Computed values

## H at an interstitial site in amorphous In-Ga-Sn oxide (In:Ga:Sn = 4:1:1 at. ratio)
HSE06 (relaxed in HSE06) results
remark: a learned potential made the glass; the activation energy is too high, to judge by measurements on In-Ga-Zn oxides
standard deviation over samples of the barrier to long-range migration out of the deepest site, charge state +1: 0.12 eV

## H at an interstitial site in amorphous In-Ga-Zn oxide (In:Ga:Zn = 5:1:6 at. ratio)
HISS results
remark: a learned potential made the glass; the activation energy is too high, to judge by measurements
standard deviation over samples of the barrier to long-range migration out of the deepest site, charge state +1: 0.14 eV